Computed values

structural model 3 of SiO$_2$ on (001)-oriented Si, O atom (bonded to 2 Si at 1.62 to 1.64 Å with an angle of 132°; 3.4 Å from the defect's centre; 1.6 Å into the Si from the interface) at a Si dangling bond (backed by three Si, a model of the Pb1 centre) (charge 0; spin moment 1 μB; 1.1 Å into the Si from the interface) in a stack; HSE06 ΔSCF (remark: atoms' shifts narrowly missed their lab check; one small model of the interface; the mean of any spin-split line; includes this model's interface dipole); O 1s BE shift (reference: mean peak position inside the amorphous SiO$_2$, defect absent) -1.65 eV
low-density amorphous structure of InGaZnO$_4$ at 4.75 grams per cubic centimetre, O atom (neighbours Ga at 2.00 Å (which has 4 O), In at 2.05 Å (4 O), In at 2.09 Å (6 O); 2.55 Å from the defect) at interstitial H (charge -1; as H on metal; nearest metals Ga at 1.7 Å, Zn at 1.8 Å, Ga at 3.1 Å, In at 3.4 Å and In at 3.5 Å); LAK ΔSCF on r2SCAN geometries (remark: not checked against measurements; a learned potential made the glass; usually not the lowest form at this charge; without the cell's charged background, about 0.2 eV higher per unit of positive charge); core-electron binding energy shift ΔCEBE of O 1s from the O mean in the defect-free film -0.37 eV
amorphous SiO$_2$ with 4.1 OH groups/nm², O atom (in a molecule with no bond to the surface; bonded to H and C; accepting an H bond from O, donating an H bond to O) of intact adsorbed EtOH, surface concentration Γ = 0.69 nm⁻²; HSE06 ΔSCF on r2SCAN+rVV10 geometries (remark: not checked against measurements; one small patch, and a learned potential made the glass; the surface is metastable, as it has a lower form); core-level O 1s binding-energy shift (relative to O bonded to H and C in gaseous EtOH) -0.21 eV
amorphous In$_3$GaZn$_2$O$_8$ with an amorphous Al$_2$O$_3$ overlayer, O atom (bonded to 1 H at 0.97 Å, 1 Al at 1.96 Å and 2 In at 2.19 to 2.46 Å; bonded to the added H; 0.5 Å into the amorphous Al2O3 from the interface) at interstitial H (charge +1; 1.2 Å into the amorphous Al2O3 from the interface) in a stack; r2SCAN ΔSCF on HSE06 geometries (remark: atoms' shifts narrowly missed their lab check; one small model of the interface; includes a wider rearrangement of the stack); O 1s BE shift vs. the same atom without the defect 2.10 eV
α-aluminium oxide in R-3c, #167, La–vacancy complex ($\mathrm{La_{Al}}$–$\mathrm{Vac_{O}}$), charge 0, atom: O with 4 Al at 1.88 to 2.10 Å and 1 La at 2.78 Å, 2.6 Å from the defect; PBEsol ΔSCF on r2SCAN geometries (remark: such values missed their lab check); O 1s BE shift vs. pristine crystal -0.02 eV
monoclinic zirconium oxide in P2$_1$/c, #14, substitutional Pd on the Zr site, charge 0, atom: O with 1 Pd at 1.96 Å and 2 Zr at 2.09 to 2.12 Å, 2.0 Å from the defect; r2SCAN ΔSCF (remark: such values missed their lab check); ΔE$_B$(O 1s) relative to the same site in the perfect lattice 0.48 eV; O 1s BE shift referenced to the mean over O sites in the pristine host 0.25 eV; initial-state component of the oxygen 1s XPS chemical shift, referenced to the same crystallographic site in the defect-free host 0.98 eV; core-hole screening component of the oxygen 1s XPS chemical shift vs. the same crystallographic site in the defect-free crystal -0.50 eV
non-crystalline In–Ga–Zn oxide with [In]:[Ga]:[Zn] = 10:1:1, O atom (of a hydroxyl; neighbours Zn at 2.13 Å (which has 5 O), In at 2.20 Å (6 O), In at 2.28 Å (5 O); H at 1.003 Å; 1.0 Å from the defect) at interstitial H (charge +1; as a hydroxyl; nearest metals Zn at 2.4 Å, In at 2.6 Å, Ga at 2.6 Å, In at 2.7 Å and In at 2.8 Å); LAK ΔSCF on r2SCAN geometries (remark: a learned potential made the glass; without the cell's charged background, about 0.2 eV higher per unit of positive charge); core-electron binding energy shift ΔCEBE of O 1s from the O mean in the defect-free film 1.73 eV
amorphous InGa$_3$Zn$_2$O$_8$ with an amorphous HfO$_2$ overlayer, O atom (bonded to 2 Ga at 1.87 to 1.89 Å, 1 Zn at 2.13 Å and 1 In at 2.48 Å; 2.8 Å from the defect's centre; 5.0 Å into the amorphous InGa3Zn2O8 from the interface) at an O vacancy (charge +2; 2.5 Å into the amorphous InGa3Zn2O8 from the interface) in a stack; r2SCAN ΔSCF on HSE06 geometries (remark: atoms' shifts narrowly missed their lab check; one small model of the interface; includes a wider rearrangement of the stack); O 1s BE shift vs. the same atom without the defect 0.91 eV